First-principles data

Q: What does r²SCAN+rVV10 give for the band of the Hf-N stretch of N bonded to two C and Hf (mixed with the rock of NH2 bonded to Hf and Si; the lower in wavenumber of 2 such; one mode per cell) at the reacting site after the step N-H* + Hf(NEtMe)4 → N-Hf(NEtMe)3* + HNEtMe on α-cristobalite SiO2(101) with 4.9 NH2 per nm² (1.6 nm² cell) (remark: such values missed their lab check in r2SCAN+rVV10; one of several forms of this termination; the product may have lower forms; less sure, as it couples to atoms that were held)?
A: The harmonic vibrational frequency is 520 cm⁻¹.

Task: estimate the hybrid DFT (HSE06) result for Sn on the Hf site complexed with Mg on the Hf site (SnHf–MgHf) in monoclinic HfO2 (No. 14) (charge -1, spin 1/2, about C1 symmetry, nucleus: Hf with 7 O at 2.03 to 2.21 Å, 2.17 Å from the atom with the most spin) (remark: this charge is never the stable one; the isotropic part lacks core polarization).
Answer: A_iso(¹⁷⁷Hf) -19.6 MHz and dipolar ¹⁷⁷Hf hyperfine coupling constant T (A∥ = a_iso + 2T) -0.86 MHz

Q: What does transition-state theory on HSE06-D3(BJ)//r²SCAN+rVV10 give for the ligand transfer O* + SiF4 → O-SiF3* + F*, which hands F to a top Zn atom (originally bonded to 3 O) on bare (10-10) face of hexagonal wurtzite ZnO (1.34 nm² surface cell) (remark: not checked against measurements; a higher saddle may lie on the way; the saddle covers only a later part of the step)?
A: The log10 of the surface reaction rate constant in s⁻¹ at 150 °C, from the adsorbed state is 6.6, the log10 of the surface reaction rate constant in s⁻¹ at 250 °C, from the adsorbed state is 7.8 and the log10 of the surface reaction rate constant in s⁻¹ at 350 °C, from the adsorbed state is 8.7.

Q: What does r²SCAN on HSE06 geometries give for Ni on Zr's site in monoclinic ZrO2 (P21/c) (charge -2, spin 1, about C1 symmetry, nucleus: O with 3 Zr at 2.11 to 2.22 Å and 1 Ni at 2.31 Å, 2.31 Å from the atom with the most spin)?
A: The C_Q(¹⁷O) is -0.74 MHz and the ∫(ρ↑ − ρ↓) dV over the atom's Voronoi cell is 0.026 electrons.

Q: What does r²SCAN on HSE06 geometries give for Y on Hf's site next to interstitial H in HfZrO4 (Pc) (polar orthorhombic phase, Hf and Zr in alternate (001) planes, charge -1, spin 1/2, about C1 symmetry, nucleus: Zr with 7 O at 2.10 to 2.30 Å and 1 H at 2.57 Å, with the most spin) (remark: this charge is never the stable one)?
A: The ∫(ρ↑ − ρ↓) dV over the atom's Voronoi cell is 0.310 electrons.

Task: estimate the RPBE ΔSCF on r²SCAN+rVV10 geometries result for a C atom (bonded to 3 H and N; one of 2 alike) of intact adsorbed SiMe3(NMe2) on clean Ta(110) (adsorbate coverage of 0.81 per nm²) (remark: its lab check passed, but had no case like this).
Answer: C 1s core-level binding energy relative to E_F (calibrated against one experimental peak) 285.81 eV

Q: What does PBEsol on HSE06 geometries give for Si on the Al site complexed with Ca on the Al site (SiAl–CaAl) in wurtzite AlN (No. 186) (charge +1, spin 1/2, about C1 symmetry, nucleus: Al with 4 N at 1.86 to 1.90 Å, 1.9 Å from the atom with the most spin, the lower in isotropic coupling's size of 2 such) (remark: the isotropic part lacks core polarization)?
A: The a_iso(²⁷Al) is -19.4 MHz and the b(²⁷Al) = (A_∥ − A_iso)/2 is 0.45 MHz.

Task: estimate the DFT-PBEsol result for the polar Pca2₁ phase of ZrO2 with 3.12 cat.% Zn and compensating vacancies on 1.56% of O sites (ε = -2% (biaxial), (001) film, Zr31ZnO63 SQS supercell, uniform P reversal along the tetragonal-mediated path) (remark: not checked against measurements).
Answer: energy barrier to polarisation reversal, ΔE_b 31.0 meV per formula unit, energy of the switched state relative to the initial state, with the dopant sites unchanged 9.4 meV per formula unit and P_s along c (ΔP/2) 56.1 μC/cm2

Q: What does BEEF-vdW on rev-vdW-DF2 geometries give for an ordered monolayer of the carboxylic acid C7HF5O2 (R-COOH → RCOO* + ½ H2, R = pentafluorophenyl) on bare Co(0001) (2.72 molecules per nm², 1 per cell) (remark: not checked against measurements; uncertain by about 0.2 μB)?
A: The change in spin moment of the ferromagnetic slab upon adsorption is 0.0 μB per molecule.

Task: estimate the ωB97M-V//r²SCAN+rVV10 result for the reaction Ga(dmae)3* → Ga vacancy + Ga(dmae)3(g) (dmae = 2-dimethylaminoethoxide) at a top Ga atom (originally bonded to 5 F) on GaF3(01-12) at its fivefold site (2.01 nm² cell) (remark: not checked against measurements; a state may be metastable).
Answer: etch product desorption energy 6.60 eV

Task: estimate the r²SCAN+rVV10 result for the reaction Si-O + HBr → Si-Br + H-O of one molecule with one Si-O bond in amorphous HfSiO4 (at one 1.62 Å bond picked as typical, with the attacked Si bonded to 4 O, and the leaving O to 2 Si at an angle of 138° to the bond) (remark: barely checked against measurements; a learned potential made the glass; probably about 0.2 eV too low, to judge by coupled cluster on molecules; the search is unsure in glasses with a metal).
Answer: saddle-point energy (isolated molecule + pristine glass taken as zero) 2.05 eV and ΔE‡ relative to the molecule's lowest minimum beside the bond 1.87 eV

Q: What does PBEsol on rescaled r²SCAN geometries give for Ar bound to the Si vacancy in orthorhombic TiSi2 (No. 63) (most stable inequivalent Si site, Ar with 4 Ti + 8 Si neighbours, including the vacancy formation energy, gaseous Ar reference, Si removed to elemental Si) (remark: not checked against measurements)?
A: The solution energy E_sol excluding zero-point energy is 6.85 eV and the solution energy including r2SCAN zero-point energy is 6.89 eV.

Task: estimate the DFT (r2SCAN) result for an O atom (bonded to 1 In and 2 Zn; 2.90 Å from the defect) at an O vacancy (charge +2; the missing O was bonded to 3 In and 1 Zn; nearest metals Zn at 2.1 Å, In at 2.2 Å, In at 2.4 Å, In at 2.6 Å and In at 3.5 Å) in non-crystalline In–Ga–Zn oxide with [In]:[Ga]:[Zn] = 2:1:3 (remark: such values missed their lab check; a learned potential made the glass; includes a lasting rearrangement of the glass).
Answer: ¹⁷O QCC (C_Q) 5.34 MHz and quadrupolar asymmetry parameter η_Q 0.66

Task: estimate the RPBE//r²SCAN+rVV10 result for the etch step (*Si)2(*SiCl)SiCl + ClF(g) → (*Si)2SiClF + *SiCl2 (ClF breaking the Si-Si dimer bond) on Cl-Si(100) surface (2×1, 1 Cl on each dimer atom) (1.18 nm² surface cell) (remark: r2SCAN+rVV10 missed its lab check on barriers; a lower path may exist; for an etchant aimed at that atom, though a free one may go elsewhere).
Answer: activation energy from the adsorbed state 0.97 eV, relative TS energy (separated reactants = 0) 1.08 eV and E_a,overall (largest value of later-state energy minus earlier-state energy) 1.08 eV

Task: estimate the r²SCAN+rVV10 on r²SCAN geometries result for an Ni atom inserted into amorphous GeS2 (defect charge 0, ensemble average over cells) (remark: not checked against measurements; a learned potential made the glass; the guest binds to a flaw of the glass in some cells; charge or spin leaves the guest in some cells).
Answer: diffusion barrier for 10 Å of travel starting at the global-minimum site 1.66 eV

Task: estimate the rev-vdW-DF2 result for an ordered monolayer of the thiol C7H8S (R-SH → RS* + H*, R = benzyl, H* on a surface anion) on α-Al2O3 (surface orientation (0001), no adsorbates) (molecules packed at 3.41 per nm², 2 to a cell) (remark: this kind of calculation missed its lab check).
Answer: monolayer thickness (top atom of the uncoated surface to top atom of the molecules, excluding H) 5.8 Å